optB88-vdW//rev-vdW-DF2 gives SiFI3* on Co/Si-terminated CoSi2(110) (remark: the same calculation in rev-vdW-DF2 missed its lab check on binding energies) a harmonic Gibbs free energy of adsorption at 10 Pa and 200 °C of 0.25 eV, a harmonic Gibbs free energy of adsorption at 10 Pa and 300 °C of 0.52 eV and a harmonic Gibbs free energy of adsorption at 10 Pa and 400 °C of 0.78 eV.
DFT (PBEsol) gives the nonpolar orthorhombic Pbcn polymorph of Hf0.5Zr0.5O2 at cation fractions of 12.5% Al and 6.25% Mo (zero external stress, random alloy modelled by one Hf13Zr13Al4Mo2O64 SQS) (remark: not checked against measurements) an energy relative to the polar o-phase (Pca2_1) of 3.7 meV per formula unit.
PBEsol on r2SCAN+rVV10 geometries gives a free-standing (111) film of 5 cation layers cut from polar orthorhombic (Pca21) HfO2 (polar axis c, with 4 × (O replaced by 2 F) on each face per 45 Å² cell) (remark: not checked against measurements; includes the effect of the field from its faces' net charge) a surface excess energy per unit area, averaged over the top and bottom surfaces and referenced to the crystal and free HF and H2O at 0 K of -0.872 J/m^2 and an E_rel w.r.t. bulk monoclinic P21/c, HF(g) and H2O(g) at 0 K of -184.4 meV per cation.
HSE06 hybrid DFT predicts that a Sr–W defect pair (Sr_Hf–W_Hf) in ordered Hf0.5Zr0.5O2 (#7) (polar orthorhombic phase, Hf and Zr in alternate (001) planes, charge -2, spin 1, about C1 symmetry, nucleus: O with 1 W at 2.07 Å, 1 Hf at 2.13 Å and 1 Zr at 2.15 Å, 2.07 Å from the atom with the most spin) has an isotropic part of the ¹⁷O hyperfine tensor of 2.03 MHz, an anisotropic ¹⁷O hyperfine coupling constant b (A∥ = a + 2b) of 2.00 MHz, a local spin population from Voronoi analysis of 0.063 electrons, a s-projected spin magnetization within the atom's PAW sphere of -0.001 electrons and a PAW-sphere p spin population of the atom of 0.011 electrons.
r2SCAN molecular dynamics gives the recoil ejection of O from the surface of initially bare Al(110), then modified (added O: 17.8 per nm²) (kick along the outward normal to the O atom, which has 2 O-Al bonds to the surface and is outermost, 0.90 nm² cell at 0 K, one trajectory after a recoil of 10.77 eV) an O kinetic energy perpendicular to the surface at 4.84 fs of 9.11 eV, an O kinetic energy perpendicular to the surface at 10.46 fs of 5.75 eV, an O kinetic energy perpendicular to the surface at 16.51 fs of 3.11 eV, an O kinetic energy perpendicular to the surface at 26.49 fs of 1.78 eV, an O kinetic energy perpendicular to the surface at 39.3 fs of 1.08 eV and an O kinetic energy perpendicular to the surface at 55.28 fs of 0.72 eV.
HSE06-D3(BJ)//r2SCAN+rVV10 predicts that the reaction SiH4(g) + H* → SiH3* + H2(g) (exchange with a surface group; the molecule's Si atom gives one of its own H atoms to the leaving group, and takes the surface's) at a surface N adatom on InN(0001)-2×2, N adatom structure, H-covered (slab model with a 1.30 nm² lateral cell) (remark: not checked against measurements; a higher saddle may lie on the way) has an Ea (relative to an intermediate) of 3.79 eV, an ETS relative to separated reactants of 2.12 eV and a ΔE‡_rev (adsorbed products) of 2.70 eV.
r2SCAN+rVV10 predicts that the band of the umbrella of CH3 bonded to Si (3 modes per cell) at the reacting site before the step O-SiMe3* + AlCl3 → O-AlCl2* + SiMe3Cl (earlier: SiMe3(NMe2) binds at O-H and loses NMe2 as HNMe2) on α-cristobalite SiO2(101) slab bearing 4.9 single silanols (≡Si-OH) per square nanometer of surface (computational cell 1.6 nm² in area) (remark: such values missed their lab check in r2SCAN+rVV10) has an intensity-weighted harmonic frequency ΣI_iω_i/ΣI_i of 1272 1/cm and a harmonic wavenumber with deuterium substituted for hydrogen of 1013 1/cm.
DLPNO-CCSD(T)/CBS//B3LYP-D4 plus ωB97M-V/SMD solvation gives aqueous-phase scission of the silicon–oxygen bond in SiF3-OSiH3 (a molecular model for SiO2) by the OH⁻ ion (4 additional explicit H₂O, etchant at 1 mol L⁻¹, associative reaction path) (remark: this method missed its lab check; in ωB97M-V/SMD it lies below a neighboring minimum, so is no barrier from that side) a Gibbs energy ΔG of transition state 3 (involving 2 hydrogen transfers) at 25 °C referenced to the reactants at infinite separation of 3.8 kJ mol⁻¹ and a free energy of the H-transfer transition state TS4 relative to the isolated reactants at 25 °C of -4.0 kJ mol⁻¹.
HSE06 hybrid DFT predicts that an Y–vacancy defect pair (Y_Ge–V_O) in quartz-type GeO2 (global-minimum configuration found for each charge state) (remark: not checked against measurements) has a P_min (q = +1, EF at VBM), lowest principal value of the elastic dipole tensor Pij (P > 0 for expansion) of -1.5 eV, a middle of the three eigenvalues of the elastic dipole P, charge state q = +1, Fermi level pinned at the VBM, P > 0 for expansion of 0.7 eV and a highest elastic dipole principal value for the defect with charge +1, Fermi level at the top of the valence band (expansion positive) of 3.9 eV.
HSE06 hybrid DFT gives a Si atom (bonded to 1 O at 1.62 Å, 1 N at 1.75 Å and 2 Si at 2.30 to 2.39 Å; 1.8 Å from the defect's centre; 0.8 Å into the Si0.75Ge0.25 from the interface) at an N dangling bond (backed by two Si) (charge 0; spin moment 1 μB; 0.2 Å into the Si0.75Ge0.25 from the interface) in a stack of nitrided SiO2 on Si0.75Ge0.25(110) pseudomorphically strained to Si (remark: one small model of the interface; the defect has rebonded away from its first site) a q_Si (IAO, ground state) of 0.92 e.
r2SCAN meta-GGA gives an In atom (bonded to 6 O; 3.87 Å from the defect) at interstitial H (charge -1; as a hydroxyl; nearest metals Ga at 2.4 Å, Ga at 2.4 Å, Zn at 2.6 Å, Ga at 3.2 Å and Ga at 3.3 Å) in amorphous InGaZnO4 generated with a cooling rate of 3 K/ps (remark: not checked against measurements; a learned potential made the glass; it may ionize in a larger cell; metals trap two of the electrons, and in HSE06 such forms are almost never as stable as charge +1; without the cell's charged background, about 0.2 eV higher per unit of positive charge; with the core hole its sign may differ) an In 1s binding energy shift in the initial-state approximation, relative to the In mean in the pristine film of 0.11 eV and a defect-induced initial-state shift in the In 1s binding energy of the same atom of -0.01 eV.
r2SCAN molecular dynamics predicts that the recoil ejection of GeCl from the surface of Si0.5Ge0.5(100)-(2×1), with one H on each dimer atom, then modified (H replaced by Cl: 6.5 per nm²) (kick along the outward normal to the group GeCl as a whole, which has 3 Ge-Si bonds to the surface and whose Ge lies 2.09 Å below the highest atom, 1.22 nm² cell at 0 K) (remark: not checked against measurements; the threshold for a recoil of one of its atoms alone could be quite different) has a critical recoil energy of 7.82 eV and an Eth(recoil)/E_removal(frozen atoms) of 1.44.
r2SCAN on r2SCAN+rVV10 geometries predicts that a Ga atom (in CH3Ga; bonded to C, and to 2 N of the surface) of reacted GaMe3 (split into CH3Ga (on N) and 2 × CH3 (on Si)) on pristine (10-10) facet of β-phase Si3N4 (adsorbate coverage of 0.76 per nm²) (remark: other products may be lower) has an initial-state Bader charge of Ga (no core hole) of 1.49 e, a net Bader charge of the core-ionized gallium atom, core-hole charge included of 1.77 e and a Bader electron gain ΔN of the adsorbate in response to core ionization (overestimates the transferred charge) of 0.45.
rev-vdW-DF2 gives an adjacent Nb-on-W and P-on-Se substitution pair in suspended monolayer 2H-WSe2 (remark: depends on the cell's size; such values missed their lab check) an acceptor ionization energy (0/−) of 0.46 eV, a trap depth Ec − Et (0/−) of 1.14 eV and an ε(0/-1) − E_vac of -4.86 eV.
HSE06 hybrid DFT predicts that a Sn atom occupying a S lattice site in ordered GeSe0.25S0.75 (#2) (ordered compound, not a random alloy, Wyckoff site 2i, 3 × Ge at d_avg = 2.43 Å) (remark: this charge state isn't settled) has a nearest-neighbor Sn-Ge distance (charge state +3) of 2.73 angstrom, a tin displacement from the lattice site in the +3 charge state of 1.77 angstrom, a nearest-neighbor Sn-Ge distance (charge state 0) of 2.67 angstrom, a tin displacement from the lattice site in the 0 charge state of 0.08 angstrom, a nearest-neighbor Sn-Ge distance (charge state -1) of 2.67 angstrom and a tin displacement from the lattice site in the -1 charge state of 0.20 angstrom.
ωB97M-V//r2SCAN+rVV10 predicts that the ligand transfer F* + SOCl2 → Cl* + SOFCl, which hands Cl to a top Ga atom (originally bonded to 5 F) on GaF3(01-12) at its fivefold site (periodic surface cell, 2.01 nm² in area) (remark: not checked against measurements) has an energy of the most stable bound state found, relative to the separated reactants of -1.78 eV.
r2SCAN meta-GGA gives 1:1:1 amorphous In-Sn-Zn oxide (In:Sn:Zn atomic ratio) (remark: a learned potential made the glass; this method missed its lab check) a density of 6.49 g/cm³.
PBE0-D3(BJ)//ωB97X-D3(BJ) predicts that the pre-reaction complex of the gas-phase ligand exchange TaH3I2 + BH3 → TaH4I + BH2I (multiplicity = 1) (remark: not checked against measurements) has a H_rel (298 K, separated reactants as zero) of -226.3 kJ mol⁻¹.
optB86b-vdW on r2SCAN geometries predicts that Sb diffusion by exchange with a vacancy in Ta2N (#162) (Ta sublattice, paired with V_Ta, rich limits at the elemental references or the onset of spontaneous vacancy formation, other compounds not considered) (remark: the same calculation in r2SCAN missed its lab check; diffusion in real samples may be far faster) has an Ea for diffusion, equilibrium cv, Ta-rich of 5.47 eV and an Ea for diffusion, equilibrium cv, N-rich of 3.93 eV.
HSE06 hybrid DFT predicts that the Mg–vacancy pair (Mg_C–V_C) in C (#227) (-2 charge state, S = 1, nearly D3d) has a total spin population on the C atoms of 1.95 electrons and a total spin population on the Mg atoms of 0.05 electrons.
PBEsol on r2SCAN+rVV10 geometries predicts that a slab model of the orthorhombic Pca21 Hf0.5Zr0.5O2 (100) surface (free-standing, 6 cation layers) (polarization along c, layer-ordered Hf/Zr, 1×2 surface cell, clean faces, 2 In on Hf sites and 1 O vacancy per 51 Å², dopants in the second cation layer on the side whose vacuum level was lower in the undoped film) (remark: the same calculation in r2SCAN+rVV10 missed its lab check; the doped film is only metastable with the dopants in the middle; includes a rearrangement of a face with the dopants in the middle) has an In dopant segregation energy referenced to the mid-film position, negative for favorable segregation of -0.120 eV per In.
harmonic transition-state theory on RPBE//rev-vdW-DF2 predicts that dissociation of adsorbed Ni(CH3N(CH3)CH2CHN(CH3)CH3)Cl2 into adsorbed NiCl2 and adsorbed CH3N(CH3)CH2CHN(CH3)CH3 on Ni(111) (remark: the barrier may be far too high, as the path may not begin at the reactant's lowest pose) has a log10(kf/s⁻¹) at 200 °C of 2.2, a log10(kf/s⁻¹) at 300 °C of 4.1, a log10(kf/s⁻¹) at 400 °C of 5.4 and a base-10 logarithm of the per-site reverse rate constant in s⁻¹ at 300 °C and unit coverages of 5.0.
r2SCAN meta-GGA predicts that an O atom (neighbours Zn at 1.92 Å (which has 4 O), Zn at 2.00 Å (4 O), Ga at 2.04 Å (5 O), Ga at 2.05 Å (5 O); 3.74 Å from the defect) at interstitial H (charge -1; as H on metal; nearest metals Ga at 1.5 Å, Ga at 2.6 Å, Ga at 2.8 Å, Ga at 3.1 Å and Zn at 3.1 Å) in amorphous Ga-Zn-O with Ga:Zn = 2:1 (remark: not checked against measurements; a learned potential made the glass; usually not the lowest form at this charge; includes a lasting rearrangement of the glass; without the cell's charged background, about 0.2 eV higher per unit of positive charge; with the core hole its sign may differ) has an O 1s binding energy shift in the initial-state approximation, relative to the O mean in the pristine film of -0.09 eV and a defect-induced initial-state shift in the O 1s binding energy of the same atom of -0.59 eV.
binary-encounter-Bethe (BEB) theory on Hartree-Fock orbitals with an ωB97M-V threshold gives gaseous ScH (name: scandium monohydride) (remark: not checked against measurements; its ionization threshold is unsure; a ground state's spin is unsure; spin-contaminated) a Maxwellian electron-impact ionization rate coefficient at Te = 2 eV of 2e-15 m³/s.
r2SCAN-D4/SMD//B3LYP-D4 gives H3O⁺-driven hydrolytic Si–C bond breaking in aqueous solution for SiF3–C2H5, a cluster model of an unexposed or plasma-treated low-k film (3 additional explicit H₂O, etchant at 1 mol L⁻¹, associative reaction path) (remark: this method missed its lab check; probably too high, as the hydronium must stay beside the bond) a ΔG(separated reactants → reactant complex) at 25 °C of 34.2 kJ mol⁻¹, a ΔG(INT) vs. separated reactants (adduct, 25 °C) of 66.3 kJ mol⁻¹, a Gibbs energy of the second transition state relative to the separated reactants (Si-O forms, Si-C breaks and 3 H transfers, 25 °C) of 161.4 kJ/mol and a Gibbs free energy of the product complex relative to the separated reactants at 25 °C of -40.1 kJ mol⁻¹.
r2SCAN+rVV10 predicts that one Nb atom on free-standing monolayer 1T-HfSe2 with two Se vacancies, one in each face and as close as they can be (where it lands) has a net atomic charge of Nb from Bader analysis of 0.08 e, a minimum Nb–Se distance of 2.56 angstrom and a minimum Nb–Hf distance of 2.78 angstrom.
r2SCAN+rVV10//rev-vdW-DF2 gives H transfer to the surface (SiH2Cl2* → SiHCl2* + H*) on the Si-terminated NiSi2(111) slab with a preadsorbed Cl layer of 8.7 atoms nm⁻² (slab area 1.15 × 10⁻¹⁴ cm² per cell) (remark: not checked against measurements; the surface itself rearranges; an adsorbed state may be short-lived) a ΔE_rxn (species adsorbed separately) of 0.95 eV.
DFT-LDA predicts that tetragonal (P42/nmc) Hf0.5Zr0.5O2 with Y on 12.5% of the cation sites and Mo on 6.25% of the cation sites (stress-free, one quasi-random Hf13Zr13Y4Mo2O64 cell) (remark: not checked against measurements; the tetragonal cell is distorted, and is tetragonal only on average) has a shortest lattice parameter of the pseudocubic cell of 5.048 angstrom, a length of the middle pseudocubic axis of 5.069 angstrom and a longest pseudocubic axis of 5.132 angstrom.
TASK predicts that interstitial H near the interface of Al2SiO5 on GaN(0001) (5.0 Å into the amorphous Al2SiO5 from interface 1, the Ga face, (0001), of GaN against Al2SiO5, bonded to 1 O at charge +1, bonded to 1 Si at charge -1) (remark: one site in one model; one charge is only metastable; the H stays a proton, with its electrons on the stack's own atoms; the same calculation in HSE06 missed its lab check) has a thermodynamic charge-state transition energy (+1/0) from the valence band top of GaN of 4.82 eV.
r2SCAN+rVV10 predicts that the reaction O-H* + Al(acac)3 → O-Al(acac)2* + Hacac (first ligand exchange) on hydroxylated α-Al2O3(0001) surface with 15.3 nm⁻² of bridging OH (simulation box cross-sectional area: 1.37 nm2) (remark: crowded by its periodic images; other bonds change too; charges from the smooth valence density) has a Bader atomic charge on the reacting H centre at the saddle point of 0.66 e and a Bader atomic charge on the reacting Al centre at the saddle point of 2.54 e.
r2SCAN meta-GGA predicts that a Ga atom (bonded to 4 O; 3.21 Å from the defect) at an O vacancy (charge +2; the missing O was bonded to 2 Ga and 2 Zn; nearest metals Ga at 2.2 Å, Zn at 2.4 Å, Zn at 2.5 Å, Ga at 2.6 Å and Ga at 3.2 Å) in amorphous Ga-Zn-O with Ga:Zn = 1:1 (remark: such values missed their lab check; a learned potential made the glass) has a NQCC C_Q for Ga-71 of 13.1 MHz and a quadrupolar asymmetry parameter ηQ of 0.82.
r2SCAN meta-GGA gives an O atom (bonded to 1 In and 2 Ga at 1.86 to 2.09 Å) in amorphous In-Ga-O with In:Ga = 1:1 (non-defective cell, melt-quench realization 8) (remark: such values missed their lab check; a learned potential made the glass) a ¹⁷O quadrupolar coupling constant C_Q of 5.81 MHz and a quadrupolar asymmetry parameter ηQ of 0.05.